First-principles data

Cd2Mn2SSe3 in P1 (-1.2% uniaxial strain along [001]) was studied in PET-OMat-S+D3(BJ) (machine-learned potential), where its volume equals 25.6 Å³ per atom.

ordered Ru₂Si₁.₅Ge₁.₅ in #21 was studied in HSE, where its theoretical band gap equals 0.85 eV.

Co₇Mo₃NbW₂ in #160 (-2.4% biaxial strain parallel to (0001)) was studied in r²SCAN, where its volume equals 12.6 Å³ per atom.

Au₂In₃Zn in #224 (at the lattice parameters of Au₂Al₃Zn) was studied in HSE, where its bulk modulus equals 208 GPa.